{"compound": "Rb2NaCrF5", "space_group": "P4/mmm, no. 123", "method": "r²SCAN+U", "average volume per atom [Å³ per atom]": 17.2}
{"compound": "Cs2AgMnCl6", "space_group": "P4/mmm, no. 123", "method": "r²SCAN+U+rVV10", "average volume per atom [Å³ per atom]": 26.4}
{"compound": "Cs2NiF6", "space_group": "Fm-3m, no. 225", "method": "DFT (r2SCAN)", "average volume per atom [Å³ per atom]": 19.6}
{"compound": "FePbAs", "space_group": "Pmma, no. 51", "method": "DFT (r2SCAN)", "average volume per atom [Å³ per atom]": 21.8}